Q: What does r²SCAN give for oxygen vacancy with 2 incorporated hydrogen atoms near the interface of monoclinic HfO₂(001) on amorphous SiO₂ (m-HfO₂ side of interface 1, defect-interface separation 5.9 Å) (remark: one site in one model; its depth differs with its charge; this method missed its lab check)?
A: The O-H bond distance, charge state +2 is 0.968 Å, the ωe of the O-H stretch, charge state +2 is 3717 cm⁻¹, the anharmonically corrected O-H stretching frequency, q = +2 is 3546 cm⁻¹, the harmonic ω(O-D) at charge state +2 is 2706 cm⁻¹ and the anharmonic stretch wavenumber of the O-D bond, charge +2 is 2614 cm⁻¹.

Q: What does r²SCAN give for the (V_O + H) complex near the interface of an amorphous Al₂O₃ layer on ZnO(11-20) (at a depth of 0.5 Å in the ZnO from interface 1) (remark: one site in one model; the passivant doesn't stay bonded at the defect; its depth differs with its charge; this method missed its lab check)?
A: The O-H bond distance, charge state +3 is 1.011 Å, the ωe of the O-H stretch, charge state +3 is 2820 cm⁻¹, the anharmonically corrected O-H stretching frequency, q = +3 is 2308 cm⁻¹, the harmonic ω(O-D) at charge state +3 is 2053 cm⁻¹ and the anharmonic stretch wavenumber of the O-D bond, charge +3 is 1795 cm⁻¹.